First-principles data

* clean Ge(100)-p(2×2) surface with asymmetric dimers, C atom (in C6H18N3Sn; bonded to 3 H and N; one of 6 alike) of reacted Sn(NMe2)4 (split into C6H18N3Sn (on Ge) and C2H6N (on Ge)), at a coverage of 0.78/nm²: r2SCAN+rVV10 (remark: other products may be lower) minimum bond distance r$_{min}$(C–H) 1.09 angstrom, maximum bond distance r$_{max}$(C–H) 1.10 angstrom, d(C–N) 1.48 angstrom, vertical distance above the highest heavy atom of the adsorbate-free surface 2.2 angstrom
* Si on Zr's site in amorphous ZrB2, mean over sites: r²SCAN (remark: not checked against measurements; a learned potential made the glass; some hops end in hardly any well; sites were chosen for an easy hop of the host's atom) vacancy exchange barrier with a neighboring Zr vacancy 0.57 eV